bcc W Σ17(530)/[001] symmetric tilt GB with C solute atoms, interstitial impurity, 1.14 impurity atoms per nm² by PBEsol + SOC + Landauer transport (remark: the same calculation in r2SCAN missed its lab check on pure metals' clean boundaries; may not be converged) => segregation-induced change in GB specific resistance -0.15 fΩ m², resistance-area product 1.47 fΩ m², mean electron reflectance 53.5 %, areal Landauer conductance 0.3635 ×10¹⁵ S/m²
Al at the Σ9 symmetric tilt GB in fcc Ir with boundary plane (114) and tilt axis [11̄0], replacing Ir, 0.8 solute atoms per nm² by r2SCAN + Landauer transport (remark: this method missed its lab check on pure metals' clean boundaries; a lower structure may exist; may not be converged) => segregation-induced change in GB specific resistance 0.027 fΩ m², resistance-area product 0.577 fΩ m², mean electron reflectance 54.1 %, areal Landauer conductance 0.9374 ×10¹⁵ S/m²
Mn replacing Co at the Σ = 9 (221)[11̄0] symmetrical tilt grain boundary in C1 (fluorite) CoSi₂, 0.79 solute atoms/nm² by PBEsol + Landauer transport (remark: the same calculation in r2SCAN missed its lab check on pure metals' clean boundaries; a lower, rearranged form isn't counted; what a magnetic solute adds depends strongly on the functional; the functionals differ on the solute's moment; may not be converged; its magnetic state is unsure) => segregation-induced change in GB specific resistance -0.2 fΩ m², resistance-area product 1.69 fΩ m², mean electron reflectance 58.1 %, areal Landauer conductance 0.3437 ×10¹⁵ S/m²
manganese at a Σ13 (431)[1̄11] symmetrical tilt grain boundary in body-centered cubic molybdenum, replacing Mo, 3.95 solute atoms per nm² by PBEsol + Landauer transport (remark: the same calculation in r2SCAN missed its lab check on pure metals' clean boundaries; what a magnetic solute adds depends strongly on the functional; the functionals differ on the solute's moment; may not be converged) => segregation-induced change in GB specific resistance 0.056 fΩ m², resistance-area product 0.827 fΩ m², mean electron reflectance 50.3 %, areal Landauer conductance 0.6084 ×10¹⁵ S/m²
Mg at the Σ11 (332)[1-10] symmetric tilt grain boundary in fcc Al, substituting for Al, 2.67 solute atoms per nm² by PBEsol + Landauer transport (remark: the same calculation in r2SCAN missed its lab check on pure metals' clean boundaries; may not be converged) => segregation-induced change in GB specific resistance 0.008 fΩ m², resistance-area product 0.319 fΩ m², mean electron reflectance 31.8 %, areal Landauer conductance 0.9986 ×10¹⁵ S/m²
Cu substituting for Sc at the Σ3 (112)[11̄0] symmetric tilt grain boundary of L1₂ Al₃Sc, 0.61 solute atoms/nm² by PBEsol + Landauer transport (remark: the same calculation in r2SCAN missed its lab check on pure metals' clean boundaries; may not be converged) => segregation-induced change in GB specific resistance 0.040 fΩ m², resistance-area product 1.78 fΩ m², mean electron reflectance 50.1 %, areal Landauer conductance 0.2816 ×10¹⁵ S/m²
S-doped (101̄3)[12̄10] symmetric tilt grain boundary in hcp Ru, replacing Ru, 1.5 solute atoms per nm² by LAK + Landauer transport (remark: the same calculation in r2SCAN missed its lab check on pure metals' clean boundaries; may not be converged) => segregation-induced change in GB specific resistance 0.081 fΩ m², resistance-area product 0.399 fΩ m², mean electron reflectance 41.5 %, areal Landauer conductance 1.038 ×10¹⁵ S/m²
Mn impurity in a Σ5(001) twist boundary of FCC Cu, replacing Cu, 1.56 solute atoms per nm² by PBEsol + Landauer transport (remark: the same calculation in r2SCAN missed its lab check on pure metals' clean boundaries; what a magnetic solute adds depends strongly on the functional; may not be converged) => segregation-induced change in GB specific resistance 0.058 fΩ m², resistance-area product 0.219 fΩ m², mean electron reflectance 19.5 %, areal Landauer conductance 0.8935 ×10¹⁵ S/m²
Mn substituting for Ti at the (113) twin boundary in C54 TiSi₂, 1.4 solute atoms nm⁻², cell setting with a shortest and c longest by r2SCAN + Landauer transport (remark: this method missed its lab check on pure metals' clean boundaries; what a magnetic solute adds depends strongly on the functional; the functionals differ on the solute's moment; may not be converged) => segregation-induced change in GB specific resistance 0.16 fΩ m², resistance-area product 1.83 fΩ m², mean electron reflectance 52.4 %, areal Landauer conductance 0.2859 ×10¹⁵ S/m²
W in fcc Rh (at the Σ3 (111)[11̄0] coherent twin STGB), replacing Rh, 5.33 solute atoms per nm² by PBEsol + Landauer transport (remark: the same calculation in r2SCAN missed its lab check on pure metals' clean boundaries; may not be converged) => segregation-induced change in GB specific resistance 0.248 fΩ m², resistance-area product 0.326 fΩ m², mean electron reflectance 41.8 %, areal Landauer conductance 1.282 ×10¹⁵ S/m²
Zn substituting for Al at the Σ5 (310)[001] symmetric tilt grain boundary in θ-CuAl2, 1.1 solute atoms/nm² by LAK + Landauer transport (remark: the same calculation in r2SCAN missed its lab check on pure metals' clean boundaries; may include another fault beside the boundary; may not be converged) => segregation-induced change in GB specific resistance 0.010 fΩ m², resistance-area product 0.534 fΩ m², mean electron reflectance 32.7 %, areal Landauer conductance 0.6121 ×10¹⁵ S/m²
Σ9(221)[11̄0] STGB in CsCl-type NiAl with W substituted for Al, 4.06 solute atoms/nm² by LAK + Landauer transport (remark: the same calculation in r2SCAN missed its lab check on pure metals' clean boundaries; a lower structure may exist; may not be converged) => segregation-induced change in GB specific resistance 0.4 fΩ m², resistance-area product 1.58 fΩ m², mean electron reflectance 62.5 %, areal Landauer conductance 0.3961 ×10¹⁵ S/m²